First-principles data

Zr8C3As2N3 (P-3m1) was studied in r2SCAN, where its bandwidth of hyperbolic dispersion equals 0.00 eV and its average interband ε₂ between 800 and 2500 nm equals 39.
Within r2SCAN+rVV10 shifted to the HSE06 gap, C2H6N4NaO4P (C2/c) is found to have a long-wavelength limit of the optical refractive index n_∞ of 1.61, an electronic part of the relative permittivity (ε_el) of 2.59, a n(589 nm) of 1.63, a static electronic birefringence of 0.083, a birefringence value (Δn) at λ = 589 nm of 0.088 and a ν_d of 54.
Within r2SCAN+U, Ti2TaO6 (titanium tantalum oxide) (P4_2nm) is found to have an elastic tensor component C11 of 303 GPa, an elastic tensor component C12 of 202 GPa, an elastic tensor component C13 of 162 GPa, an elastic tensor component C33 of 411 GPa, an elastic tensor component C44 of 103 GPa and an elastic tensor component C66 of 221 GPa.
Sc2Ni3In5 intermetallic (Cmc2_1) was studied in r2SCAN, where its density of states at the Fermi level equals 0.50 per eV per atom.
Sr3Pd2Sb4 (strontium palladium antimonide) (C2/m) was studied in r2SCAN+rVV10, where its mean Sr Bader volume equals 19.9 Å3, its mean Pd Bader volume equals 22.1 Å3 and its mean Sb Bader volume equals 35.0 Å3.
Within r2SCAN, Hf2Mn3Ir intermetallic (R-3m) (remark: metallic, and in good metals electrons carry most of the heat) is found to have a Pugh ratio (K/G) of 1.57, a longitudinal sound velocity of 4.56 km s⁻¹, a sound velocity v_T (shear mode) of 2.68 km s⁻¹, an average sound speed v_avg of 2.97 km s⁻¹, a Debye temperature θ_D of 351 K and a lower limit of lattice thermal conductivity of 0.87 W m-1 K-1.
Within r2SCAN, MgZr2Co2 intermetallic (P4/mbm) is found to have a ΔH_f of -0.1 eV per atom.
Within r2SCAN+rVV10 shifted to the HSE06 gap, Rb6Ta4S25 (C2/c) is found to have a computed blueshift of the absorption onset from the bandgap of 0.36 eV, a direct absorption edge (α = 10 μm⁻¹) of 3.34 eV, a direct absorption coefficient at 589 nm of 0.00 per μm and an ideal solar cell efficiency for a 0.5 μm thick absorber with direct absorption only of 7.9 %.